Calculated properties

compound, symmetry, case, method, vacancy-induced change in total magnetic moment [Bohr magnetons]
Cr2(TeO3)3, "P63/m, hexagonal", neutral vacant Te site, r²SCAN, 1.17
Ra3Ge2Si2Se, "Pnma, orthorhombic", neutral vacant Se site, r2SCAN+rVV10, 0.00
Ag2CuNbTe4, "P-42m, tetragonal", neutral vacant Cu site, r2SCAN+rVV10, 0.00
Mn4TiN5, I4/m, neutral N vacancy, r²SCAN, 0.16
Cu2GaAlTe4, "I-4, tetragonal", neutral vacant Te site, r2SCAN+rVV10, 0.00
NiV3O6, "R3, rhombohedral", neutral vacant O site, r²SCAN, 2
Mg2GeO4, "P4122, tetragonal", neutral vacant O site, r²SCAN, 0.00
CuAu-ordered InGaSb2, "P-4m2, tetragonal", neutral vacant In site, r2SCAN+rVV10, 0.00
CuAu-ordered AgInSe2, "P-4m2, tetragonal", neutral vacant Ag site, r2SCAN+rVV10, 0.00
W2NiPt3, "Pm, monoclinic", neutral vacant Ni site, r²SCAN, 0.00
C11b FeAl2, -, neutral vacant Fe site, r²SCAN, 1.05
Li4Th2Bi2Te3, "R-3m, rhombohedral", neutral vacant Te site, r2SCAN+D4, 0.00
Sr9Bi2Te6, "P-1, triclinic", neutral vacant Te site, r2SCAN+rVV10, 0.00
ZnTi6N4, "Cmcm, orthorhombic", neutral vacant N site, r²SCAN, 0.00
Sr4AsTe2Br, "I4/mmm, tetragonal", neutral vacant Br site, r2SCAN+rVV10, 1
Zr26Pd27Sn27, F-43m, neutral Sn vacancy, r²SCAN, 0.00